crystal	symmetry	case	method	volume [Å³ per atom]
Ag₄CaLa	Imm2, orthorhombic	-	HSE06	24.5
Sr4Y3Sc5O16	Pm	-	HSE12s	13.1
PtAu	Pmmn	-	MACE-MPA-0 (machine-learned potential)	16.8
NaCaAt3	P63/mmc	at 1 GPa	optB88-vdW	44.5